Formula & Space group & Case & Method & Remark & Result \\
\hline
gaseous Ta(NtBu)(NMe2)2⁺ & - & singlet, cation of: (tert-butylimido)bis(dimethylamido)tantalum & ωB97X-D3(BJ) & - & stockholder (Hirshfeld) charge on Ta 0.92 e; Hirshfeld charge of the tert-butylimido group -0.07 e; minimum Hirshfeld fragment charge q(NMe₂) of one dimethylamido ligand 0.06 e; maximum Hirshfeld group charge q(NMe2) of an individual dimethylamido ligand 0.09 e \\
exchange reaction MoO$_{2}$I$_{2}$(g) + SiH(CH$_{3}$)$_{3}$(g) → MoH(O)$_{2}$I(g) + SiI(CH$_{3}$)$_{3}$(g) & - & - & ωB97X-D3(BJ) & - & r_Mo–H (new bond in product 1) 1.70 Å; Mayer bond order of the new Mo-H bond in the first product 0.93; partial atomic charge (Hirshfeld) on Mo in product 1 0.79 e; length of the new silicon–iodine bond in the second reaction product 2.45 Å; Mayer bond index for the Si-I bond formed in the second product 1.06; Si Hirshfeld charge (product 2) 0.35 e \\
bare monoclinic HfO2(-111) & - & surface Hf atom (bonded to 6 O, and to F of the adsorbate; 1.2 Å below the adsorbate-free surface's top heavy atom; one of 3 alike) beside reacted MoF6 (split into F5Mo (on Hf and O) and F (on Hf)), coverage 0.76 per nm² & r2SCAN ΔSCF on r2SCAN+rVV10 geometries & its lab check passed, but had no case like this; other products may be lower; less sure for a transition metal in a compound & Hf 4f7/2 BE shift from the substrate signal 0.06 eV; initial-state contribution to the Hf 4f7/2 core-level shift relative to the substrate peak -0.07 eV; relaxation contribution to the Hf 4f7/2 chemical shift with respect to the substrate peak 0.13 eV \\
reaction Ir(CH2CHCH2)(CO)3(g) → Ir(s) + CH2CCH2(g) + 3 CO(g) + 1/2 H2(g) & - & - & RPBE//rev-vdW-DF2 & this method missed its lab check, putting depositions too far uphill & ΔE$_{rxn}$ (electronic) 3.07 eV; ΔG$_{rxn}$ (200 °C, each gas at 1 bar) 0.38 eV; ΔG$_{rxn}$ (300 °C, each gas at 1 bar) -0.12 eV; ΔG$_{rxn}$ (400 °C, each gas at 1 bar) -0.60 eV \\
the aqueous cleavage of the Ge-Si bond of Ge(SiH3)2F-SiH3 (a cluster model of SiGe) by water & - & 3 further explicit waters, in pure water, associative path & ωB97M-V/C-PCM//B3LYP-D4 & this method missed its lab check; a structure keeps a stray imaginary mode & free energy of the adduct intermediate relative to the isolated reactants at 25 °C 22.0 kJ mol⁻¹ \\
InGaZnO4 & P2/m & Sn on In's site next to a vacancy of Zn, Ga and Zn ordered in rows, charge 0, spin 1/2, on the In site with 6 O at a mean 2.19 Å, about C1 symmetry, nucleus: In with 6 O at 2.13 to 2.24 Å, 3.3 Å from the atom with the most spin & r2SCAN on HSE06 geometries & this charge is never the stable one & ¹¹⁵In nuclear quadrupole coupling constant 193 MHz; Voronoi atomic spin population ρ -0.001 electrons \\
elementary step CCN(ads) → CN(ads) + C(ads) on tetragonal MoSi$_{2}$(112) with Si termination & - & - & optB88-vdW//rev-vdW-DF2 & not checked against measurements; the surface itself rearranges & energy change of the surface reaction, each species adsorbed on its own 0.87 eV \\
[Zn(C$_{2}$H$_{3}$O$_{2}$)$_{2}$(H$_{2}$O)$_{4}$] in aqueous solution & - & octahedral, singlet, ligand bound by 2 carboxyl O; ligand, in any protonation state: acetate & B3LYP-D4/C-PCM with no outer waters & - & length of the O–H bond to the most positive H atom 0.971 Å; zero-point vibrational energy 520.7 kJ mol⁻¹; CN(Zn) 6 \\
interstitial C at the MoSi$_{2}$(110)/TaN(0001) coincidence interface (tetragonal MoSi$_{2}$, Ta-terminated WC-type TaN) & - & one solute atom per 0.71 nm², with TaN strained 2.8% and 2.5% to fit a 4:9 surface-cell match at 0.1° rotation & r2SCAN & this method missed its lab check; an idealized interface, with no sites tried inside the TaN; a lower, rearranged form isn't counted; the host has moments that may be an artifact; the conductor would break within itself first & Rice-Wang change in work of separation per solute atom, solute on the TaN fracture surface (negative if embrittling) -1.21 eV; change in ideal work of separation per unit area on solute segregation, solute remaining on the TaN surface -0.27 J/m² \\
gas-phase dissociative electron attachment e⁻ + TiF4(NCMe) → TiF3(NCMe) + F⁻ & - & NCMe: acetonitrile & B2GP-PLYP-D3(BJ)//ωB97X-D3(BJ) & not checked against measurements & 0 K thermochemical threshold energy 2.03 eV \\
the aqueous oxidation of the Ge-H bond of Ge(SiH3)(OH)2-H (a cluster model of SiGe) by H2O2 & - & 3 further explicit waters, etchant at 1 mol/L, one-step oxidation & LC-ωPBE-D3(BJ)/SMD//B3LYP-D4 & this method missed its lab check; the change with temperature is unreliable; B3LYP-D4 and ωB97M-V disagree, so the saddle may be misplaced; ωB97M-V's barriers for Ge and SiGe are far above those from measured etch rates & log10 k (Eyring, per bond, k in s⁻¹, 80 °C, 1 M etchant) -16.5 \\
pristine Al(111) & - & C atom (in CH3; bonded to 3 H, and to Al of the surface) of the adsorbed product of the step SiMe3* → SiMe2* + Me* (earlier: SiMe3(NMe2) dissociates at its bond to NMe2), coverage 0.91 × 10¹⁴ cm⁻² & PBEsol ΔSCF on r2SCAN+rVV10 geometries & not checked against measurements; the product may have lower forms & C 1s binding energy plus the adsorbate-free surface's work function, minus the 1s binding energy of C bonded to 3 H and one Si in gas-phase Me3SiNMe2 -2.08 eV \\
orthorhombic Si$_{2}$CN$_{4}$ & Aea2, orthorhombic & P substitutional on C & r2SCAN with HSE06 band edges + a polaron self-interaction correction & the host's gap may be too narrow; this method missed its lab check & (-1/0) charge transition level above the VBM 2.91 eV; (-1/0) charge transition level below the CBM 2.86 eV \\
dehydrated a-SiO$_{2}$ (1.4 free OH nm⁻², strained and exposed Si) & - & reaction SiMe3(NMe2) → SiMe3* + NMe2* (opening one of the surface's Si-O bonds; SiMe3(NMe2) = (dimethylamino)trimethylsilane), 1.45 nm² surface unit cell, gas-phase pressure of 10 Pa & transition-state theory on optB88-vdW//r2SCAN+rVV10 & r2SCAN+rVV10 missed its lab check on sticking probabilities; a lower path may exist; an unconfirmed saddle; one patch of a glass that a learned potential made; the slab has a lower form; with estimated vibrations & log10 of the net turnover frequency in s⁻¹ at 150 °C, neglecting competing reactions 3.5; log10 of the net turnover frequency in s⁻¹ at 250 °C, neglecting competing reactions 4.3; log10 of the net turnover frequency in s⁻¹ at 350 °C, neglecting competing reactions 4.3; log10 of the net turnover frequency in s⁻¹ at 450 °C, neglecting competing reactions 4.2 \\
mono-H-terminated Si(100)-(2×1) (one H bonded to each dimer atom) & - & etch step Cl2(g) → Cl (on its neighbour Si) + Cl (on the site's own Si), with the surface's Si-Si (the named bond) parted (the first reaction of Cl2 near the Si-Si dimer bond of (*Si)2(*SiH)SiH), 1.18 nm² supercell & transition-state theory on r2SCAN+rVV10 & this method missed its lab check on barriers; another bond may react more easily & log10 r (r in s⁻¹ per free site) from the gas phase at 1 Torr, 25 °C 0.7; log10 r (r in s⁻¹ per free site) from the gas phase at 1 Torr, 250 °C 1.6; log10 r (r in s⁻¹ per free site) from the gas phase at 1 Torr, 600 °C 2.3; log10(k/s⁻¹) from the adsorbed state at 25 °C 7.1; log10(k/s⁻¹) from the adsorbed state at 250 °C 9.2 \\
CHCHCH adsorbed on the Si-terminated C54 TiSi$_{2}$(111) surface & - & - & rev-vdW-DF2 & this method missed its lab check & formation energy with CH$_{4}$(g) and H$_{2}$(g) as reference states 2.94 eV \\